Calculated properties

With DFT (PBEsol), we obtain for BaCo2P2 in I4/mmm (remark: the magnetic order is undecided) a maximum local magnetic moment of 0.22 Bohr magnetons, a magnetization of 0.07 T, an unsigned degree of spin polarisation at EF of 27 % and an energy gain of the FM state over the most stable alternative spin configuration of 0.0 meV per magnetic atom.